{"compound": "monoclinic Nb2Se3(10-1)/cubic YN(100)", "method": "r²SCAN+rVV10 with HSE06 band edges", "remark": "this method failed a lab check: a barrier's change between two metals on one substrate", "electron injection barrier [eV]": 0.637, "hole injection barrier [eV]": 0.427}
{"compound": "orthorhombic Hf3AlN(001)/orthorhombic AlGaN2(100) [wurtzite (11-20)]", "method": "r²SCAN+rVV10 with HSE06 band edges", "remark": "this method failed a lab check: a barrier's change between two metals on one substrate", "electron injection barrier [eV]": 1.30, "hole injection barrier [eV]": 3.09}
{"compound": "a-Zr0.7Al0.3O1.59N0.18/GaN gate stack", "method": "r²SCAN with hybrid band edges", "remark": "a learned potential made the glass; this method failed a lab check: barrier for electrons", "conduction band offset (Zr0.7Al0.3O1.59N0.18 relative to GaN) [eV]": 1.40}
{"compound": "P-3m1 Sb2Te(0001) on R-3m KLaO2(10-14), fit 2", "method": "r²SCAN+rVV10 with HSE06 band edges", "remark": "this method failed a lab check: a barrier's change between two metals on one substrate", "electron injection barrier [eV]": 3.88, "hole injection barrier [eV]": 1.25}
{"compound": "cubic Nb(110)/trigonal Si3N4(10-10), lattice match 2", "method": "r²SCAN+rVV10 with HSE06 band edges", "remark": "this method failed a lab check: a barrier's change between two metals on one substrate", "electron injection barrier [eV]": 3.79, "hole injection barrier [eV]": 2.36}
{"compound": "monolayer WSi2N4 on ZrN(100)", "method": "r²SCAN+rVV10 with HSE06 band edges", "remark": "this method failed a lab check: a barrier's change between two contacts, against spectra", "electron injection barrier [eV]": 0.00792, "hole injection barrier [eV]": 2.69}
{"compound": "a-Al0.8Nb0.2O1.7/GaN gate stack", "method": "r²SCAN with hybrid band edges", "remark": "a learned potential made the glass; this method failed a lab check: barrier for electrons", "conduction band offset (Al0.8Nb0.2O1.7 relative to GaN) [eV]": 2.11}
{"compound": "hexagonal NdGa2(10-12)/tetragonal Cu2CdSiTe4(001)", "method": "r²SCAN+rVV10 with HSE06 band edges", "remark": "this method failed a lab check: a barrier's change between two metals on one substrate; 4f levels left out", "electron injection barrier [eV]": 0.758, "hole injection barrier [eV]": 0.381}
{"compound": "cubic Ag(111)/orthorhombic MgSiN2(100), lattice match 2", "method": "r²SCAN+rVV10 with HSE06 band edges", "remark": "this method failed a lab check: a barrier's change between two metals on one substrate", "electron injection barrier [eV]": 3.46, "hole injection barrier [eV]": 2.13}
{"compound": "interface between Cu(111) and LiTaO3(10−10) (lithium niobate type)", "method": "r²SCAN+rVV10 with HSE06 band edges", "electron injection barrier [eV]": 1.45}
{"compound": "interface between Ta(110) and ZrO2(−111) (baddeleyite structure)", "method": "r²SCAN+rVV10 with HSE06 band edges", "electron injection barrier [eV]": 1.30}
{"compound": "tetragonal TaRu(110)/orthorhombic AlO2H(100)", "method": "r²SCAN+rVV10 with HSE06 band edges", "remark": "this method failed a lab check: a barrier's change between two metals on one substrate", "electron injection barrier [eV]": 2.80, "hole injection barrier [eV]": 5.05}
{"compound": "P4/nmm HfSiS(001) on Fd-3m Si(100)", "method": "r²SCAN+rVV10 with HSE06 band edges", "remark": "this method failed a lab check: a barrier's change between two metals on one substrate", "electron injection barrier [eV]": 0.599, "hole injection barrier [eV]": 0.517}
{"compound": "Im-3m Li(100) on F-43m AlP(100)", "method": "r²SCAN+rVV10 with HSE06 band edges", "remark": "this method failed a lab check: a barrier's change between two metals on one substrate", "electron injection barrier [eV]": 0.346, "hole injection barrier [eV]": 1.92}
{"compound": "P63/mmc Ti2InN(0001) on P-3m1 La2O3(0001)", "method": "r²SCAN+rVV10 with HSE06 band edges", "remark": "this method failed a lab check: a barrier's change between two metals on one substrate", "electron injection barrier [eV]": 0.743, "hole injection barrier [eV]": 4.53}
{"compound": "Pbam Y4C5(010) on Fdd2 TiP2S6(110)", "method": "r²SCAN+rVV10 with HSE06 band edges", "remark": "this method failed a lab check: a barrier's change between two metals on one substrate", "electron injection barrier [eV]": 0.363, "hole injection barrier [eV]": 1.96}
{"compound": "tetragonal NbGa3(101)/tetragonal CuAlS2(101)", "method": "r²SCAN+rVV10 with HSE06 band edges", "remark": "this method failed a lab check: a barrier's change between two metals on one substrate", "electron injection barrier [eV]": 1.81, "hole injection barrier [eV]": 1.33}
{"compound": "cubic YMg(110)/orthorhombic AlInN2(100) [wurtzite (11-20)]", "method": "r²SCAN+rVV10 with HSE06 band edges", "remark": "this method failed a lab check: a barrier's change between two metals on one substrate", "electron injection barrier [eV]": 0.261, "hole injection barrier [eV]": 2.25}
{"compound": "interface between Cu3Au(111) and CaWO4(001) (scheelite type)", "method": "r²SCAN+rVV10 with HSE06 band edges", "electron injection barrier [eV]": 1.55}
{"compound": "Sn(100) on MgAl2O4(001) (spinel structure)", "method": "r²SCAN+rVV10 with HSE06 band edges", "electron injection barrier [eV]": 3.40}
{"compound": "hexagonal TaB2(10-11)/orthorhombic As2SO6(001)", "method": "r²SCAN+rVV10 with HSE06 band edges", "remark": "this method failed a lab check: a barrier's change between two metals on one substrate", "electron injection barrier [eV]": 1.66, "hole injection barrier [eV]": 4.06}
{"compound": "hexagonal HfB2(10-11)/orthorhombic BaTiO3(100)", "method": "r²SCAN+rVV10 with HSE06 band edges", "remark": "this method failed a lab check: a barrier's change between two metals on one substrate", "electron injection barrier [eV]": 0.460, "hole injection barrier [eV]": 3.06}
{"compound": "cubic Ag(111)/trigonal AgScSe2(10-12), lattice match 3", "method": "r²SCAN+rVV10 with HSE06 band edges", "remark": "this method failed a lab check: a barrier's change between two metals on one substrate", "electron injection barrier [eV]": 0.390, "hole injection barrier [eV]": 0.961}
{"compound": "hexagonal MgB2(0001)/monoclinic Bi2In4S9(001)", "method": "r²SCAN+rVV10 with HSE06 band edges", "remark": "this method failed a lab check: a barrier's change between two metals on one substrate", "electron injection barrier [eV]": 0.0785, "hole injection barrier [eV]": 2.23}